SevenNet-l3i5 (machine-learned potential) gives the neutral Ga self-interstitial in GaLuO3 (C2/m, #12) (30 atoms per supercell, pure elements as reference) a formation energy of 2.85 eV.
PBE+D3(BJ) gives a (11-20)-oriented surface of BiAlO3 (R-3, #148) (t_film = 10.1 Å) (remark: doubtful: it includes the strain energy of another functional's geometry) a surface energy of 1.02 J/m2.
SCAN predicts that ordered Sn0.5Si0.5 (F-43m, #216) has a volume of 27.3 Å³/atom.
PBE+D3(BJ) predicts that ordered Hf0.5Zr0.5BrCl3 (P1, #1) has an energy of mixing from HfZrCl8 and HfZrBr8 in the P2 structure of 1.228 meV/atom.
GGA-PBE gives AuW (Pm-3m, #221) a density of states within about 0.4 eV of the Fermi level of 1.200 states/eV per atom.
r²SCAN gives a (11-20)-oriented surface of TaTiSi2 (R-3m, #166) (t_film = 5.4 Å) a work function of 4.51 eV.
PBE+D3(BJ) predicts that a sheet of TaMoAs2I2 (Cm) (2 layers) has a density of states within about 0.2 eV of the Fermi level of 0.414 states/eV per atom.
r²SCAN gives a neutral vacancy on the Zn sublattice (next to 2 S and 2 Se) in ordered ZnS0.75Se0.25 (Amm2, #38) (48 atoms per supercell, pure elements as reference) (remark: doubtful) a formation energy of 3.96 eV.